- ordered In0.875Al0.125P0.375Sb0.625 in #156: PBE (remark: doubtful: it includes the strain energy of another functional's geometry) energy of formation -0.12 eV per atom
- TiNbSiGe in Pmm2: PBE (remark: doubtful: it includes the strain energy of another functional's geometry) energy of formation -0.40 eV per atom
- Mo2Co3Ni3 in #99: PBE energy of formation 0.01 eV per atom
- SnSi2Ge3 in #8, Cm-type ordering: r²SCAN energy of formation 0.06 eV per atom
- HfGeO4 in Pnc2: MACE-MPA-0 (machine-learned potential) (remark: doubtful: it relaxed to a cell whose proportions differ from the given one's by over 8%) energy of formation -2.73 eV per atom
- ordered Hg0.5Zn0.5Se in #156: LDA energy of formation -0.41 eV per atom
- Ga4B2N3Sb3 in #8: r²SCAN energy of formation 0.06 eV per atom
- Y2Sc3InN6 in P3m1: r²SCAN (remark: doubtful: it includes the strain energy of another functional's geometry) energy of formation -1.73 eV per atom